Simulation summary

## amorphous InGaZnO4, In atom (bonded to 6 O; 3.90 Å from the defect) at interstitial H (charge +1; as a hydroxyl; nearest metals Ga at 2.3 Å, Zn at 2.5 Å, Zn at 2.5 Å, In at 2.6 Å and Zn at 2.7 Å)
r²SCAN results
remark: not checked against measurements; a learned potential made the glass; without the cell's charged background, about 0.2 eV higher per unit of positive charge; with the core hole its sign may differ
initial-state chemical shift of the In 1s binding energy from its mean in the defect-free film: -0.29 eV
initial-state indium 1s core-electron binding energy minus that of the same atom without the defect: 0.03 eV

## amorphous In-Ga oxide (In:Ga = 3:1), In atom (bonded to 6 O; 3.14 Å from the defect) at interstitial H (charge +1; as a hydroxyl; nearest metals Ga at 2.3 Å, In at 2.6 Å, In at 2.8 Å, In at 3.0 Å and In at 3.0 Å)
r²SCAN results
remark: not checked against measurements; a learned potential made the glass; without the cell's charged background, about 0.2 eV higher per unit of positive charge; with the core hole its sign may differ
initial-state chemical shift of the In 1s binding energy from its mean in the defect-free film: -0.40 eV
initial-state indium 1s core-electron binding energy minus that of the same atom without the defect: 0.10 eV

## In2O3 in the amorphous state, In atom (bonded to 5 O; 2.76 Å from the defect) at interstitial H (charge -1; as H on metal; nearest metals In at 1.8 Å, In at 1.9 Å, In at 2.8 Å, In at 2.9 Å and In at 3.5 Å)
r²SCAN results
remark: not checked against measurements; a learned potential made the glass; usually not the lowest form at this charge; without the cell's charged background, about 0.2 eV higher per unit of positive charge; with the core hole its sign may differ
initial-state chemical shift of the In 1s binding energy from its mean in the defect-free film: 0.26 eV
initial-state indium 1s core-electron binding energy minus that of the same atom without the defect: -0.14 eV

## amorphous In-Ga-Zn oxide (In:Ga:Zn = 2:2:1), In atom (with a share of the trapped electrons; neighbours O at 2.10, 2.12, 2.32 and 2.40 Å; nearest metal In at 2.77 Å; 2.47 Å from the defect) at interstitial H (charge -1; as a hydroxyl; nearest metals In at 2.5 Å, In at 2.7 Å, Ga at 2.8 Å, In at 2.8 Å and In at 2.9 Å)
r²SCAN results
remark: not checked against measurements; a learned potential made the glass; metals trap two of the electrons, and in HSE06 such forms are almost never as stable as charge +1; without the cell's charged background, about 0.2 eV higher per unit of positive charge; with the core hole its sign may differ
initial-state chemical shift of the In 1s binding energy from its mean in the defect-free film: 0.22 eV
initial-state indium 1s core-electron binding energy minus that of the same atom without the defect: -0.04 eV

## amorphous In-Ga-Zn oxide (In:Ga:Zn = 4:1:1), In atom (bonded to 5 O; 2.57 Å from the defect) at an O vacancy (charge +2; the missing O was bonded to 4 In; nearest metals In at 2.3 Å, In at 2.3 Å, In at 2.5 Å, In at 2.6 Å and Ga at 3.7 Å)
r²SCAN results
remark: not checked against measurements; a learned potential made the glass; without the cell's charged background, about 0.2 eV higher per unit of positive charge; with the core hole its sign may differ
initial-state chemical shift of the In 1s binding energy from its mean in the defect-free film: 0.34 eV
initial-state indium 1s core-electron binding energy minus that of the same atom without the defect: 0.63 eV

## In-Ga-Zn oxide (amorphous, 2:1:1 metal atomic ratio), In atom (bonded to 6 O; 3.88 Å from the defect) at an O vacancy holding one H (charge -1; as H on metal; the missing O was bonded to 3 In and 1 Zn; nearest metals Zn at 1.8 Å, In at 2.2 Å, In at 2.7 Å, In at 2.8 Å and In at 3.4 Å)
r²SCAN results
remark: not checked against measurements; a learned potential made the glass; it may ionize in a larger cell; metals trap two of the electrons, and in HSE06 such forms are almost never as stable as charge +1; without the cell's charged background, about 0.2 eV higher per unit of positive charge; with the core hole its sign may differ
initial-state chemical shift of the In 1s binding energy from its mean in the defect-free film: 0.33 eV
initial-state indium 1s core-electron binding energy minus that of the same atom without the defect: 0.11 eV

## In-Ga-Zn oxide (amorphous, 10:1:1 metal atomic ratio), In atom (bonded to 5 O; 2.70 Å from the defect) at an O vacancy (charge 0; the missing O was bonded to 4 In; nearest metals In at 1.7 Å, In at 2.3 Å, In at 2.6 Å, In at 2.7 Å and Ga at 3.4 Å)
r²SCAN results
remark: not checked against measurements; a learned potential made the glass; it may ionize in a larger cell; with the core hole its sign may differ
initial-state chemical shift of the In 1s binding energy from its mean in the defect-free film: 0.27 eV
initial-state indium 1s core-electron binding energy minus that of the same atom without the defect: 0.22 eV

## amorphous InZnO_x (In/Zn = 1/1), In atom (bonded to 5 O; to 6 O without the defect; 2.20 Å from the defect) at an O vacancy (charge 0; the missing O was bonded to 2 In and 1 Zn; nearest metals In at 1.7 Å, Zn at 2.0 Å, In at 2.2 Å, In at 3.1 Å and Zn at 3.8 Å)
r²SCAN results
remark: not checked against measurements; a learned potential made the glass; with the core hole its sign may differ
initial-state chemical shift of the In 1s binding energy from its mean in the defect-free film: -0.10 eV
initial-state indium 1s core-electron binding energy minus that of the same atom without the defect: 0.54 eV

## amorphous InZnO_x (In/Zn = 5/1), In atom (neighbours O at 2.05, 2.06, 2.13 and 2.14 Å; H at 1.92 Å; nearest metal Zn at 3.06 Å; 1.92 Å from the defect) at an O vacancy holding two H (charge +2; as one H on metal and a hydroxyl; the missing O was bonded to 3 In; nearest metals In at 2.1 Å, In at 2.1 Å, In at 2.3 Å, In at 3.4 Å and In at 3.6 Å)
r²SCAN results
remark: not checked against measurements; a learned potential made the glass; includes a lasting rearrangement of the glass; without the cell's charged background, about 0.2 eV higher per unit of positive charge; with the core hole its sign may differ
initial-state chemical shift of the In 1s binding energy from its mean in the defect-free film: 0.28 eV
initial-state indium 1s core-electron binding energy minus that of the same atom without the defect: 0.42 eV

## amorphous InGaO_x (In/Ga = 1/1), In atom (with a share of the trapped electrons; neighbours O at 2.13, 2.14, 2.16, 2.31 and 2.61 Å; nearest metal In at 2.96 Å; 3.09 Å from the defect) at interstitial H (charge -1; as a hydroxyl; nearest metals In at 2.4 Å, In at 2.5 Å, Ga at 2.8 Å, In at 2.9 Å and In at 3.0 Å)
r²SCAN results
remark: not checked against measurements; a learned potential made the glass; it may ionize in a larger cell; metals trap two of the electrons, and in HSE06 such forms are almost never as stable as charge +1; includes a lasting rearrangement of the glass; without the cell's charged background, about 0.2 eV higher per unit of positive charge; with the core hole its sign may differ
initial-state chemical shift of the In 1s binding energy from its mean in the defect-free film: -0.06 eV
initial-state indium 1s core-electron binding energy minus that of the same atom without the defect: 0.27 eV

## In-Ga-Zn oxide (amorphous, 3:1:2 metal atomic ratio), In atom (bonded to 5 O; 3.59 Å from the defect) at interstitial H (charge -1; as a hydroxyl; nearest metals Ga at 2.4 Å, In at 2.6 Å, In at 2.7 Å, Zn at 3.3 Å and In at 3.6 Å)
r²SCAN results
remark: not checked against measurements; a learned potential made the glass; it may ionize in a larger cell; metals trap two of the electrons, and in HSE06 such forms are almost never as stable as charge +1; without the cell's charged background, about 0.2 eV higher per unit of positive charge; with the core hole its sign may differ
initial-state chemical shift of the In 1s binding energy from its mean in the defect-free film: -0.39 eV
initial-state indium 1s core-electron binding energy minus that of the same atom without the defect: 0.00 eV

## In-Ga-Zn oxide (amorphous, 1:1:4 metal atomic ratio), In atom (bonded to 5 O; to 6 O without the defect; 2.55 Å from the defect) at an O vacancy holding two H (charge 0; as two H on metals; the missing O was bonded to 1 In and 3 Zn; nearest metals Zn at 1.9 Å, Zn at 2.1 Å, Zn at 2.3 Å, In at 2.6 Å and Zn at 3.1 Å)
r²SCAN results
remark: not checked against measurements; a learned potential made the glass; with the core hole its sign may differ
initial-state chemical shift of the In 1s binding energy from its mean in the defect-free film: -0.04 eV
initial-state indium 1s core-electron binding energy minus that of the same atom without the defect: 0.41 eV

## In-Ga-Zn oxide (amorphous, 4:2:3 metal atomic ratio), In atom (bonded to 6 O; 3.61 Å from the defect) at interstitial H (charge -1; as a hydroxyl; nearest metals Zn at 2.4 Å, Zn at 2.6 Å, Ga at 2.7 Å, In at 2.8 Å and In at 2.8 Å)
r²SCAN results
remark: not checked against measurements; a learned potential made the glass; metals trap two of the electrons, and in HSE06 such forms are almost never as stable as charge +1; without the cell's charged background, about 0.2 eV higher per unit of positive charge; with the core hole its sign may differ
initial-state chemical shift of the In 1s binding energy from its mean in the defect-free film: -0.28 eV
initial-state indium 1s core-electron binding energy minus that of the same atom without the defect: -0.05 eV

## In-Ga-Zn oxide (amorphous, 3:1:1 metal atomic ratio), In atom (bonded to 6 O; 3.46 Å from the defect) at an O vacancy holding one H (charge -1; as H on metal; the missing O was bonded to 3 In and 1 Ga; nearest metals Ga at 1.7 Å, In at 2.4 Å, In at 2.6 Å, In at 2.9 Å and In at 3.4 Å)
r²SCAN results
remark: not checked against measurements; a learned potential made the glass; it may ionize in a larger cell; metals trap two of the electrons, and in HSE06 such forms are almost never as stable as charge +1; includes a lasting rearrangement of the glass; without the cell's charged background, about 0.2 eV higher per unit of positive charge; with the core hole its sign may differ
initial-state chemical shift of the In 1s binding energy from its mean in the defect-free film: -0.10 eV
initial-state indium 1s core-electron binding energy minus that of the same atom without the defect: -0.33 eV

## In-Ga-Zn oxide (amorphous, 5:1:3 metal atomic ratio), In atom (bonded to 7 O; to 6 O without the defect; 2.54 Å from the defect) at interstitial H (charge -1; as H on metal; nearest metals In at 1.9 Å, In at 1.9 Å, In at 2.5 Å, In at 2.8 Å and Zn at 3.3 Å)
r²SCAN results
remark: not checked against measurements; a learned potential made the glass; usually not the lowest form at this charge; without the cell's charged background, about 0.2 eV higher per unit of positive charge; with the core hole its sign may differ
initial-state chemical shift of the In 1s binding energy from its mean in the defect-free film: 0.32 eV
initial-state indium 1s core-electron binding energy minus that of the same atom without the defect: 0.05 eV

## amorphous InGaO_x (In/Ga = 1/5), In atom (bonded to 5 O; 3.99 Å from the defect) at an O vacancy (charge +2; the missing O was bonded to 4 Ga; nearest metals Ga at 2.2 Å, Ga at 2.2 Å, Ga at 2.5 Å, Ga at 2.7 Å and Ga at 3.5 Å)
r²SCAN results
remark: not checked against measurements; a learned potential made the glass; without the cell's charged background, about 0.2 eV higher per unit of positive charge; with the core hole its sign may differ
initial-state chemical shift of the In 1s binding energy from its mean in the defect-free film: 0.61 eV
initial-state indium 1s core-electron binding energy minus that of the same atom without the defect: 0.26 eV

## In-Ga-Zn oxide (amorphous, 2:1:2 metal atomic ratio), In atom (bonded to 6 O; 3.38 Å from the defect) at interstitial H (charge -1; as a hydroxyl; nearest metals Ga at 2.3 Å, In at 2.4 Å, Zn at 2.7 Å, In at 2.7 Å and Zn at 2.8 Å)
r²SCAN results
remark: not checked against measurements; a learned potential made the glass; it may ionize in a larger cell; metals trap two of the electrons, and in HSE06 such forms are almost never as stable as charge +1; without the cell's charged background, about 0.2 eV higher per unit of positive charge; with the core hole its sign may differ
initial-state chemical shift of the In 1s binding energy from its mean in the defect-free film: 0.20 eV
initial-state indium 1s core-electron binding energy minus that of the same atom without the defect: 0.04 eV

## In-Ga-Zn oxide (amorphous, 1:2:1 metal atomic ratio), In atom (bonded to 5 O; to 6 O without the defect; 2.79 Å from the defect) at interstitial H (charge -1; as a hydroxyl; nearest metals Ga at 2.3 Å, In at 2.5 Å, Ga at 2.6 Å, In at 2.8 Å and Ga at 2.9 Å)
r²SCAN results
remark: not checked against measurements; a learned potential made the glass; it may ionize in a larger cell; metals trap two of the electrons, and in HSE06 such forms are almost never as stable as charge +1; includes a lasting rearrangement of the glass; without the cell's charged background, about 0.2 eV higher per unit of positive charge; with the core hole its sign may differ
initial-state chemical shift of the In 1s binding energy from its mean in the defect-free film: 0.30 eV
initial-state indium 1s core-electron binding energy minus that of the same atom without the defect: 0.01 eV

## amorphous InZnO_x (In/Zn = 1/3), In atom (with a share of the trapped electrons; neighbours O at 2.12, 2.24, 2.31, 2.33 and 2.33 Å; nearest metal Zn at 2.84 Å; 2.01 Å from the defect) at an O vacancy (charge 0; the missing O was bonded to 3 In and 1 Zn; nearest metals In at 2.0 Å, In at 2.0 Å, In at 2.7 Å, Zn at 2.7 Å and Zn at 2.9 Å)
r²SCAN results
remark: not checked against measurements; a learned potential made the glass; it may ionize in a larger cell; with the core hole its sign may differ
initial-state chemical shift of the In 1s binding energy from its mean in the defect-free film: 0.28 eV
initial-state indium 1s core-electron binding energy minus that of the same atom without the defect: 0.40 eV

## In-Ga-Zn oxide (amorphous, 5:1:6 metal atomic ratio), In atom (bonded to 6 O; 2.37 Å from the defect) at an O vacancy holding two H (charge +2; as one H on metal and a hydroxyl; the missing O was bonded to 1 In and 3 Zn; nearest metals Zn at 1.8 Å, In at 2.0 Å, Zn at 2.4 Å, Zn at 2.4 Å and In at 3.6 Å)
r²SCAN results
remark: not checked against measurements; a learned potential made the glass; includes a lasting rearrangement of the glass; without the cell's charged background, about 0.2 eV higher per unit of positive charge; with the core hole its sign may differ
initial-state chemical shift of the In 1s binding energy from its mean in the defect-free film: 0.00 eV
initial-state indium 1s core-electron binding energy minus that of the same atom without the defect: -0.12 eV